First-principles data

NbN [P6̄m2], vacancy-mediated migration of Ge, on Nb's site, paired with a vacancy of Nb; optB86b-vdW on r²SCAN geometries (remark: the same calculation in r2SCAN missed its lab check); extrinsic diffusion activation energy (fixed vacancy concentration): 2.21 eV
low-cristobalite SiO₂(101) (single-silanol coverage: 4.9 nm⁻²), band of the Si-O stretch of OH bonded to Si (one mode per cell) at the reacting site after the step O-SiMe3* + InMe3 → O-InMe2* + SiMe4 (earlier: SiMe3(NMe2) binds at O-H and loses NMe2 as HNMe2), 1.6 nm² cell; PBEsol (remark: such values missed their lab check in r2SCAN+rVV10; another conformer than in r2SCAN+rVV10; the product may have lower forms); harmonic vibrational wavenumber ν̃: 905 cm-1
hexagonal La₂O₃, N(O)–Y(La), charge 0, spin 1/2, on the O site with 6 La at a mean 2.73 Å, about Cs symmetry, nucleus: O with 4 La at 2.37 to 2.45 Å, 3.16 Å from the atom with the most spin; HSE06; ¹⁷O principal hyperfine coupling constant (smallest in magnitude): 0.23 MHz; intermediate-magnitude principal value of the ¹⁷O hyperfine tensor: 0.31 MHz; largest-magnitude principal value of the ¹⁷O hyperfine tensor: -4.54 MHz; core-polarization contribution to the ¹⁷O isotropic hyperfine coupling constant: 1.06 MHz
monoclinic ZrO2 [P21/c], Os on Zr's site, charge -3, spin 1/2, about C1 symmetry, nucleus: O with 2 Zr at 2.03 to 2.18 Å and 1 Os at 2.09 Å, 2.09 Å from the atom with the most spin; PBEsol on HSE06 geometries (remark: this charge is never the stable one); ¹⁷O Fermi contact term: 1.61 MHz; ¹⁷O dipolar hyperfine coupling T (A∥ = a_iso + 2T): -1.66 MHz; ¹⁷O quadrupole coupling constant: -2.61 MHz; N↑ − N↓ in the atom's Voronoi cell: 0.016 electrons
monoclinic HfO₂, C(O)–La(Hf), charge +2, spin 1/2, on the O site with 3 Hf at a mean 2.08 Å, about C1 symmetry, nucleus: C with 2 O at 1.40 to 1.42 Å and 2 Hf at 2.37 to 2.47 Å, part of the defect and with the most spin; DD-PBE0 on HSE06 geometries; isotropic HFCC for ¹³C: 99.9 MHz; b(¹³C) (where A∥ = a + 2b): 67.1 MHz; N↑ − N↓ in the atom's Voronoi cell: 0.620 electrons
clean RuO₂(110) slab, etch step *Ru + *OH + HCl(g) → *Ru-Cl + H2O(g) (HCl turning OH into H2O; once the site has reacted with 1 HCl), 1.18 nm² cell; RPBE//r²SCAN+rVV10 (remark: not checked against measurements; a better way to the gas may need less; its electronic state is in doubt; r2SCAN+rVV10's magnetism here may be an artefact); desorption energy of the volatile product: 1.44 eV
GaN, layered hexagonal, buckling suppressed by constraint, cation-site dopants Zn (8.33%) and Si (8.33%), clamped to the wurtzite phase's (0001) plane at +2% biaxial strain, one quasi-random Ga40Zn4Si4N48 cell; HSE06 on r²SCAN+rVV10 geometries (remark: not checked against measurements); highest occupied eigenvalue with the wurtzite film's set to zero (anion alignment): 0.25 eV; bottom of the conduction band relative to that in the wurtzite film after aligning at the anion sites: 0.26 eV
unpassivated clean InN(101̄0) surface, reaction CBr4(g) → CBr3* + Br* (dissociative adsorption; CBr3 goes to the In atom and Br to the N atom) at two bonded surface atoms (bare In and bare N), 1.61 nm² cell; rev-vdW-DF2//r²SCAN+rVV10 (remark: not checked against measurements); adsorption energy of the reactant before it reacts (negative values mean binding): -1.09 eV; E(product) − E(separated reactants): -1.69 eV
W [Im-3m], ordered alloy with Os on 1 of 16 W sites, neutral W15Os cell of symmetry Pm-3m, in tension along [100], other stresses relaxed; PBEsol (remark: not checked against measurements; earlier instabilities weren't tested); tensile σ_ideal (first true-stress peak): 26.1 GPa; ε_eng at peak tensile stress: 11.7 %; relative change in theoretical tensile strength σ_th vs. the pure host: -12.5 %
(2×1)-reconstructed Ge(100) carrying one Cl on every dimer atom, etch step (*Ge)GeCl3 + Br(g) → *Ge• + GeBrCl3(g) (Br• breaking the last Ge-Ge back bond; once the site has reacted with 2 Cl2), 1.28 nm² cell; r²SCAN+rVV10 (remark: not checked against measurements; includes the strain of a crowded layer); desorption energy of the volatile product: 0.34 eV
amorphous In-Ga oxide (In:Ga = 1:5), Ga atom (neighbours O at 1.83, 1.83, 1.86 and 1.95 Å; nearest metal Ga at 2.75 Å; 3.12 Å from the defect) at an O vacancy (charge +2; the missing O was bonded to 3 Ga; nearest metals Ga at 2.2 Å, Ga at 2.6 Å, Ga at 2.9 Å, Ga at 3.1 Å and Ga at 3.1 Å); r²SCAN (remark: not checked against measurements; a learned potential made the glass; without the cell's charged background, about 0.2 eV higher per unit of positive charge; with the core hole its sign may differ); Ga 1s BE shift (initial state only) vs. mean Ga BE of the defect-free film: 1.03 eV; Ga 1s BE shift (initial state only, same atom, defective minus pristine): 0.48 eV
Co diffusion along the (112̄1)[11̄00] symmetric tilt grain boundary in hcp Ru; RPBE (remark: the same calculation in r2SCAN missed its lab check); E_m of the substitutional Co–Ru vacancy pair along [11̄00]: 1.38 eV; E_m of the substitutional Co–Ru vacancy pair along [112̄6̄]: 1.38 eV
monoclinic Ga₂O₃, Se(O), charge +3, spin 1/2, on the O site with 3 Ga at a mean 1.91 Å, about C1 symmetry, nucleus: Ga with 4 O at 1.81 to 1.89 Å, 3.1 Å from the atom with the most spin; HSE06 (remark: this charge is never the stable one; the isotropic part lacks core polarization); Fermi contact term for ⁶⁹Ga: -22.3 MHz; ⁶⁹Ga anisotropic hyperfine parameter b (A∥ = a + 2b): 0.41 MHz
adsorbate-free MgO(100), one impact of a neutral 35 eV Ar atom, incident along the normal, aimed at a point 0.1 Å from the highest Mg atom, on a line that passes 0.10 Å from Mg at the top and 0.09 Å from O 2.1 Å below the top, slab at 0 K, at the moment of the greatest force on the projectile; r²SCAN molecular dynamics (remark: the total energy wasn't well conserved; one trajectory, not a mean); E_kin of the projectile: 12.09 eV
amorphous 2:1:1 indium-gallium-zinc oxide, Zn atom (neighbours O at 1.98, 2.02, 2.06 and 2.19 Å; H at 1.85 Å; nearest metal Ga at 2.87 Å; 1.75 Å from the defect) at an O vacancy holding two H (charge 0; as two H on metals; the missing O was bonded to 1 In, 2 Ga and 1 Zn; nearest metals Ga at 1.7 Å, Zn at 1.8 Å, In at 2.2 Å, Ga at 3.1 Å and In at 3.7 Å); r²SCAN (remark: not checked against measurements; a learned potential made the glass; with the core hole its sign may differ); Zn 1s BE shift (initial state only) vs. mean Zn BE of the defect-free film: 0.52 eV; Zn 1s BE shift (initial state only, same atom, defective minus pristine): 0.19 eV
AlN(101̄0) passivated with one NH₂ group on every outermost Al and one H atom on every outermost N, band of the symmetric N-H stretch of hydrogen-bonded NH2 bonded to Al (2 modes per cell) at the reacting site after the step N-H* + N-Hf(NH2)3* → (N)2Hf(NH2)2* + NH3 (earlier: HfCl4 binds at N-H and loses Cl as HCl, then NH3 replaces the grafted group's Cl with NH2, releasing HCl (three times)), 0.9 nm² cell; r²SCAN+rVV10 (remark: not checked against measurements; the product may have lower forms); I_IR per cell (E ⊥ surface): 16 km/mol
vapor-phase conversion of AlHF₂ and SiH₄ into AlH₂F and SiH₃F by exchange of ligands; transition-state theory with Eckart tunneling on CCSD(T)//ωB97X-D3(BJ) (remark: not checked against measurements); log10 of the bimolecular rate constant in cm³/(molecule·s) at 100 °C (high-pressure limit): -21.3; log10 of the bimolecular rate constant in cm³/(molecule·s) at 200 °C (high-pressure limit): -19.5; log10 of the bimolecular rate constant in cm³/(molecule·s) at 300 °C (high-pressure limit): -18.3; log10 of the bimolecular rate constant in cm³/(molecule·s) at 400 °C (high-pressure limit): -17.5
supported Ag_3 cluster on 1L SnS₂ (1T polytype), unreacted with the surface; PBEsol (remark: the same calculation in r2SCAN+rVV10 missed its lab check); heaped or upright minus flat-lying energy difference: -0.49 eV
amorphous 1:3:2 indium-gallium-zinc oxide, Ga atom (bonded to 4 O at 1.82 to 1.86 Å), defect-free, quenched sample 6; r²SCAN with semicore states (remark: such values missed their lab check; a learned potential made the glass); ⁷¹Ga quadrupole coupling constant (C_Q): 24.9 MHz
near-interface In_Hf in an a-HfO₂/a-In₃GaZn₂O₈ stack, 5.6 Å into the amorphous HfO2 from interface 2, at a site bonded to 6 O; HSE06 (remark: one site in one model); net spin polarization N↑ − N↓ in charge state 0: 1 Bohr magnetons; shortest interatomic distance from the In atom to a bonded neighbour, O, charge state 0: 2.047 angstrom; intrinsic atomic orbital charge, In atom, q = 0: 1.19 e; largest local magnetic moment by Hirshfeld analysis, on O, charge state 0: 0.80 Bohr magnetons
Ta [Im-3m], Ti on Ta's site next to a vacancy of Ta, in the lowest form on its migration path; r²SCAN (remark: a rival form or path lies close; the same calculation in PBEsol missed its lab check); trace of the relaxation volume tensor: -8.9 Å³
B transport along the Σ9 (221) symmetric [11̄0]-tilt grain boundary in face-centered cubic Ir; RPBE (remark: the same calculation in r2SCAN missed its lab check); [11̄0] diffusion activation energy, migration plus any defect formation: 0.28 eV; [114̄] diffusion activation energy, migration plus any defect formation: 3.06 eV; activation energy in the easiest direction minus the bulk value: -1.98 eV; E_a,gb(min) − E_a,bulk + ΔE_seg: -3.54 eV
a-InZnO (In:Zn = 1:1), Zn atom (bonded to 4 O; 3.31 Å from the defect) at an O vacancy holding one H (charge +1; as H on metal; the missing O was bonded to 1 In and 2 Zn; nearest metals Zn at 1.7 Å, Zn at 1.9 Å, In at 2.2 Å, Zn at 3.3 Å and Zn at 3.5 Å); LAK on r²SCAN geometries (remark: such values missed their lab check; a learned potential made the glass); ⁶⁷Zn quadrupolar coupling constant C_Q: 16.8 MHz
cadmium-doped wurtzite ZnO (25% of cation sites), (0001) film at -3% biaxial strain, one quasi-random Zn36Cd12O48 cell, single domain; r²SCAN (remark: the same calculation in r2SCAN+rVV10 missed its lab check); d33,f along the film normal: 4.18 pm/V
Si(100)-2×1 fully terminated by H–Si–Si–H dimers, reaction Si-H* + SiH2(NMe2)2 → Si-SiH2(NMe2)* + HNMe2 (ligand exchange on a hydrogen-ended surface), 1.18 nm² cell; HSE06-D3(BJ)//r²SCAN+rVV10 (remark: not checked against measurements); ΔE_ads of the pre-reaction complex (negative when bound): -0.64 eV; final-state energy with the by-product desorbed, referenced to the isolated reactants: 0.02 eV
polar Pca2₁ phase of Hf₀.₅Zr₀.₅O₂ with 6.25 cat.% Mg and compensating vacancies on 3.12% of O sites, (111) film at 0% biaxial strain, one quasi-random Hf15Zr15Mg2O62 cell, uniform polarization reversal through the tetragonal structure; PBEsol (remark: not checked against measurements; the tetragonal structure is distorted); polarization reversal barrier: 31.7 meV per formula unit; energy offset of the reversed-polarization state from the starting state, without dopant migration: 5.1 meV per formula unit; spontaneous polarization P_s (half the switched charge along c): 46.3 μC/cm²
amorphous In-Ga-Zn oxide (In:Ga:Zn = 1:4:1), Ga atom (bonded to 5 O; 3.41 Å from the defect) at interstitial H (charge +1; as a hydroxyl; nearest metals Zn at 2.4 Å, Ga at 2.6 Å, In at 2.7 Å, Ga at 2.9 Å and Ga at 3.3 Å); r²SCAN (remark: not checked against measurements; a learned potential made the glass; without the cell's charged background, about 0.2 eV higher per unit of positive charge; with the core hole its sign may differ); Ga 1s BE shift (initial state only) vs. mean Ga BE of the defect-free film: 0.19 eV; Ga 1s BE shift (initial state only, same atom, defective minus pristine): 0.01 eV
the aqueous oxidation of the Ge-Si bond of Ge(OH)2F-SiH3 (a cluster model of SiGe) by HO2⁻, 3 further explicit waters, etchant at 1 mol/L, multistep oxidation; r²SCAN-D4/SMD//B3LYP-D4 (remark: this method missed its lab check; no saddle was found, so a constrained structure stands in for it); Gibbs free energy of the first transition state (Ge-O bond formation) relative to the separated reactants at 25 °C: 3.9 kJ/mol
an α-In2Se3-type monolayer of In2SSe2 (Se-In-S-In-Se from the bottom), relaxed from a polar start, fourfold metal below and sixfold above; r²SCAN+rVV10 (remark: not checked against measurements); In–S bond distance, In coordination number 4: 2.39 angstrom; In–Se bond distance, In coordination number 4: 2.63 angstrom; In–Se bond distance, In coordination number 6: 2.66 angstrom; In–S bond distance, In coordination number 6: 2.80 angstrom
reaction NH₃* + I* → NH₂* + HI* on Ni/Si-terminated NiSi(010) (axes b < a < c); optB88-vdW//rev-vdW-DF2 (remark: the same calculation in rev-vdW-DF2 missed its lab check); activation energy relative to the separately adsorbed reactants: 1.50 eV
the aqueous cleavage of the Si-Si bond of SiH2-Si on an edge of a ten-atom cage cut from silicon and capped with H, as on a (100) face (a cluster model of silicon) by F⁻ with NH4⁺, 3 further explicit waters, etchant at 1 mol/L, its parts already together, associative path; LC-ωPBE-D3(BJ)/SMD//B3LYP-D4 (remark: this method missed its lab check); G_rel of the product complex (25 °C, reference: infinitely separated reactants): 1.5 kJ/mol
the gas-phase abstraction GeH4 + NH2 → GeH3 + NH3; ωB97M-V//ωB97X-D3(BJ); Eckart tunnelling factor κ at 100 °C for the highest TS: 1.2; Eckart tunnelling factor κ at 200 °C for the highest TS: 1.1; Eckart tunnelling factor κ at 300 °C for the highest TS: 1.1; Eckart tunnelling factor κ at 400 °C for the highest TS: 1.1